DFT results

*Ti(CH3)Cl2 → *TiCl2 + *CH3 on the Si-terminated (111) facet of C54-TiSi2 / r²SCAN+rVV10//rev-vdW-DF2 (remark: this method puts whole depositions too far uphill; a pose that displaces a surface atom is lower) / reaction energy (each species adsorbed separately): -0.56 eV
the reaction cyclo[C(CHC)CHCHCHCH]* → CHCHC(CHC)CHCH* on Ni(111) / optB88-vdW//rev-vdW-DF2 (remark: not checked against measurements) / reaction energy (each species adsorbed separately): 0.79 eV
NiAl(110) with 4.3 Cl per nm² on its terrace, etch step *NiCl + *Cl → NiCl2(g) (the Ni is an adatom, and takes Cl from the terrace), 0.92 nm² cell / RPBE//r²SCAN+rVV10 (remark: not checked against measurements; the product is barely a minimum) / reaction energy (to the adsorbed products, before desorption): 0.21 eV
Langmuir–Hinshelwood step Ir(CH2CHCH2)* + H* → Ir* + CH3CHCH2* on the Al/Ir-terminated (110) face of IrAl / r²SCAN+rVV10//rev-vdW-DF2 (remark: this method puts whole depositions too far uphill) / reaction energy (each species adsorbed separately): 0.93 eV
conversion of adsorbed CCCHCHCCHO and adsorbed oxygen into adsorbed CCCHCHCCO and adsorbed OH on Mo(111) / r²SCAN+rVV10//rev-vdW-DF2 (remark: not checked against measurements) / reaction energy (each species adsorbed separately): -0.01 eV
cyclo[CCCHCHCH]* ⟶ CHCHCHCC* on NiSi(111) with mixed Ni/Si termination / rev-vdW-DF2 (remark: not checked against measurements) / reaction energy (each species adsorbed separately): 0.70 eV
the reaction CH4* → CH3* + H* on Si-terminated tetragonal WSi2(112) / optB88-vdW//rev-vdW-DF2 (remark: not checked against measurements) / reaction energy (each species adsorbed separately): -0.86 eV
a-HfO2 with a surface OH coverage of 6.7 per nm², reaction HfCl4 → HfCl3* + Cl* at a full inhibitor layer of trimethoxy(propyl)silane (bound by Si(nPr)(OMe)3 + H* → SiC5H13O2* + CH4O; 2.5 per nm²), surface cell area 1.19 nm² / r²SCAN+rVV10 (remark: not checked against measurements; in the adsorbed product the ligand only bridges to the surface; one patch of a glass that a learned potential made) / reaction energy (from the separated reactants to the adsorbed products): -1.38 eV
*H2O + *Cl → *HCl + *OH on the mixed Al/Rh-terminated RhAl(110) surface / r²SCAN+rVV10//rev-vdW-DF2 (remark: not checked against measurements) / reaction energy (each species adsorbed separately): 1.00 eV
dissociation of adsorbed CH2N into CH2* and N* on Si-terminated t-MoSi2(112) (tetragonal) / optB88-vdW//rev-vdW-DF2 (remark: not checked against measurements; the surface itself rearranges) / reaction energy (each species adsorbed separately): -0.53 eV
the reaction CH2C(CH2)CH2O* → tmm* + O* on Ru(0001), tmm: trimethylenemethane / RPBE//rev-vdW-DF2 (remark: not checked against measurements) / reaction energy (each species adsorbed separately): -1.31 eV
SiOCH model surface of methylated a-SiO2 (2.8 Si-CH3/nm², 1.4 OH/nm²), reaction acetone → C3H6O(CH3)* (in which the surface's Si-C bond parts, with what it took from the surface in brackets), surface cell area 1.45 nm² / rev-vdW-DF2//r²SCAN+rVV10 (remark: not checked against measurements; one patch of a glass that a learned potential made; the slab may have a lower form) / reaction energy (from the separated reactants to the adsorbed products): -1.38 eV
amidine formation on Rh(111) via Me-amd(ad) + H2O2(ad) → HMe-amd(ad) + OOH(ad), HMe-amd: N,N'-dimethylacetamidine, Me-amd: N,N'-dimethylacetamidinate / rev-vdW-DF2 (remark: not checked against measurements; a bond is so stretched that an adsorbate may be little more than its pieces) / reaction energy (each species adsorbed separately): -0.21 eV
Si0.5Ge0.5(100)-(2×1) surface, each dimer atom capped by one Cl, etch step (*Si)SiCl3 → *SiCl + SiCl2(g) (SiCl2 leaving; once the site has reacted with 2 Cl2), 1.22 nm² supercell / rev-vdW-DF2//r²SCAN+rVV10 (remark: r2SCAN+rVV10 missed its lab check on desorption; includes the strain of a crowded layer; one random arrangement of the alloy) / reaction energy (to the separated products): 0.73 eV
H/Si(001)-(2×1), H-covered everywhere but the reaction site, reaction Cl* + H* → HCl(g) (recombinative desorption) with one atom from each of two neighbouring top atoms that aren't dimerised (SiH-Cl and GeH-H), 2.36 nm² supercell / ωB97M-V//r²SCAN+rVV10 (remark: not checked against measurements) / reaction energy (to the separated products): 0.85 eV / reaction energy (to the adsorbed products, before desorption): 0.70 eV / desorption energy of the gaseous product: 0.15 eV
vitreous Si2N2O, reaction Si-N + H2 → Si-H + H-N of one molecule with one Si-N bond, one typical 1.73 Å Si–N bond, bonded neighbours: 1 O and 3 N for the target Si, 3 Si for the outgoing N, whose back-bonds lie at 86° and 119° to the bond / r²SCAN on r²SCAN+rVV10 geometries (remark: the same calculation in r2SCAN+rVV10 missed its lab check on reaction energies; a learned potential made the glass; the attacked bond doesn't fully break) / reaction energy (from the free gas and the empty glass, negative if favourable): 1.84 eV